[r2SCAN+rVV10] methylated amorphous SiO2 (a model of SiOCH), with 2.8 Si-CH3 and 1.4 OH per nm², inhibitor layer of FC6H4NH2 (bound by FC6H4NH2 → C6H5NF* + H*, opening a bond of the surface), 1.45 nm² cell, 0.7 molecules per nm² (remark: one patch of a glass that a learned potential made; the slab may have a lower form; this layer may not form): highest occupied Kohn-Sham eigenvalue of the slab, measured from the vacuum level = -5.46 eV, LUMO energy of the slab relative to the vacuum level = -1.61 eV
[r2SCAN+rVV10] clean Si(100)-p(2×2) with asymmetric dimers, etch step F2(g) → 2 F (each on 1 Si) (F2 breaking its F-F bond), 1.18 nm² surface cell (remark: its k-points omit Γ, so the gap may be too wide): slab HOMO energy vs. vacuum before the reaction step = -5.35 eV, vacuum-referenced lowest unoccupied eigenvalue of the slab prior to the step = -4.91 eV
[r2SCAN+rVV10] β-Si3N4(0001) with 6.0 OH and 6.0 NH per nm², etch step (*N)SiF3 + HF(g) + H2O(g) → *NH + H2O(g) + SiF4(g) (HF breaking the last Si-N back bond, with H2O as the proton's relay; once the site has reacted with 2 HF), 1.50 nm² cell (remark: one edge is a state of the slab's back; the surface is metastable, as it has a lower form): slab HOMO energy vs. vacuum before the reaction step = -6.47 eV, vacuum-referenced lowest unoccupied eigenvalue of the slab prior to the step = -1.86 eV, vacuum-referenced energy of the slab's highest occupied state after reaction and desorption of any volatile product = -6.42 eV, E_LUMO − E_vac of the slab (after the step, any gaseous product desorbed) = -1.78 eV
[HSE06//r2SCAN+rVV10] a-HfO₂ surface, no adsorbates, 1.20 nm² surface cell (remark: one patch of a glass that a learned potential made): VBM position of the slab on the absolute vacuum scale = -7.76 eV, CBM of the slab vs. vacuum = -2.43 eV
[HSE06//r2SCAN+rVV10] initially uncovered monoclinic-phase ZrO₂ (-111) facet following adsorption of 1.5 HCl per square nanometre, 1.33 nm² surface cell: VBM position of the slab on the absolute vacuum scale = -7.65 eV, CBM of the slab vs. vacuum = -2.50 eV